Calculated properties

MoPt2 [Cmcm], W substituting for Mo, 1 in 12 by r²SCAN+SOC => density of states within about 0.4 eV of the Fermi level 0.554 states/eV per atom
BiPd5Mn [P4/mmm] by OFR2 => density of states within about 0.4 eV of the Fermi level 0.476 states/eV per atom, spin polarisation near the Fermi level 16.87 %, largest spin moment on one atom 4.001 μB
ordered Ta0.5Nb0.5Mo [P4/mmm], zirconium dopant on a tantalum site, 1/8 substitution by HISS => density of states within about 0.4 eV of the Fermi level 0.660 states/eV per atom
GaCu3Sr4 [Pmm2], neutral strontium vacancy (next to 7 Cu and 6 Sr), supercell size: 32 atoms by r²SCAN+SOC => density of states within about 0.4 eV of the Fermi level 0.634 states/eV per atom
GaZn2Ir4Mg [P4/mmm], silicon dopant on a gallium site, 1/4 substitution by HSE06 hybrid DFT => density of states within about 0.4 eV of the Fermi level 0.258 states/eV per atom
Ta2MoCo8Ni [P3m1] by MVS => density of states within about 0.4 eV of the Fermi level 1.111 states/eV per atom, spin polarisation near the Fermi level -39.85 %, largest spin moment on one atom 1.925 μB
AgPt6Zr [P4/mmm], zinc dopant on a platinum site (next to 4 Ag and 8 Pt), doped with 4.17% zinc by GGA-PBEsol => density of states within about 0.4 eV of the Fermi level 0.694 states/eV per atom
AlCu2Ta [P4mm] by OFR2 => density of states within about 0.4 eV of the Fermi level 0.379 states/eV per atom
Ir2Ta2La [I4/mmm], neutral lanthanum vacancy, supercell size: 25 atoms by r2SCAN meta-GGA => density of states within about 0.4 eV of the Fermi level 0.602 states/eV per atom
Sn2Pt9Hf [P4/mmm] by GGA-PBEsol => density of states within about 0.4 eV of the Fermi level 0.312 states/eV per atom
Zn2CuTa [P4mm] by HSE06 hybrid DFT => density of states within about 0.4 eV of the Fermi level 0.318 states/eV per atom
TaCo2Al [Fm-3m], Si substituting for Al, 1 in 8 by GGA-PBEsol => density of states within about 0.4 eV of the Fermi level 0.587 states/eV per atom, spin polarisation near the Fermi level -17.44 %, net spin moment of the cell 15.81 μB, largest spin moment on one atom 0.998 μB
AgNi6S8 [R-3], bromine dopant on a sulfur site (next to 1 Ag and 3 Ni), 1/16 substitution by r²SCAN+SOC => density of states within about 0.4 eV of the Fermi level 0.551 states/eV per atom
NbSe2 [Cm] by r²SCAN+D3(BJ) => density of states within about 0.4 eV of the Fermi level 0.710 states/eV per atom
Cu2Au [P6_3/mmc], silver dopant on a gold site, doped with 25% silver by WC => density of states within about 0.4 eV of the Fermi level 0.320 states/eV per atom
TiZrTe3 [P-1], selenium dopant on a tellurium site (4-fold site), 1/18 substitution by AM05 => density of states within about 0.4 eV of the Fermi level 0.716 states/eV per atom